| Formula | Symmetry | Case | Method | Transition level above valence band (+1/0) [eV] | Transition level below conduction band (+1/0) [eV] | Transition level above valence band (0/-1) [eV] | Transition level below conduction band (0/-1) [eV] | Transition level above valence band (-1/-2) [eV] | Transition level below conduction band (-1/-2) [eV] |
|---|---|---|---|---|---|---|---|---|---|
| SrMg3SiN4 | I41/a | cobalt substituting for magnesium (Co_{Mg}), site 16f at 0.02 0.41 0.56 | HSE06 hybrid DFT | 0.85 | 2.91 | 2.85 | 0.92 | 3.63 | 0.13 |